Calculated properties

[HSE06 hybrid DFT] CePdBi [P6_3/mmc]: computed E_gap = 0.00 eV
[PET-OMat-S (machine-learned potential)] NiMoO3 [R-3] (remark: doubtful: it relaxed to a cell whose proportions differ from the given one's by over 8%): min. optical phonon freq. at Γ (imag. as negative) = 114.9 cm-1
[PET-OMAD-S (machine-learned potential)] Hf2Ge [I4/mcm], +3% shear strain between [001] and [110] (remark: without LO-TO splitting): highest-frequency Γ mode without LO–TO splitting = 230 cm-1
[DFT (PBEsol)] BaAs2Bi [C2/m]: formation energy = -0.52 eV atom⁻¹
[TASK] LiZn2GaO4 [I-42m]: reciprocal of the direction-averaged inverse hole effective mass = 1.032 m_0
[DFT (PBEsol)] In2AlGaP3As [Cm], +1% biaxial strain in the (010) plane: mean atomic volume = 23.6 Å³/atom
[PET-OMat-S (machine-learned potential)] Zr4C2SbTe [P-6m2]: Hill shear modulus = 75.23 GPa, VRH Young's modulus = 189.7 GPa, C11 = 211.8 GPa, C12 = 76.61 GPa, C13 = 99.48 GPa, C33 = 219.0 GPa
[r2SCAN-L] V2PtC [R3m]: mean atomic volume = 11.9 Å³/atom
[DFT (PBEsol)] Cd3GeN [Pm-3m]: bulk elastic modulus = 83 GPa
[EAM (force field)] Pd2CuAl3 [P-3m1]: mean atomic volume = 15.5 Å³/atom
[r2SCAN+D3(BJ)-ATM] Zn3Ga3SbAs2S3 [Cm]: reciprocal of the direction-averaged inverse hole effective mass = 0.185 m_0, mixing energy relative to ZnGaAsS and ZnGaSbS in the R3m structure = 3.179 meV atom⁻¹
[LDA+SOC] Sr4SeTeS2 [Cmmm]: formation energy = -2.08 eV atom⁻¹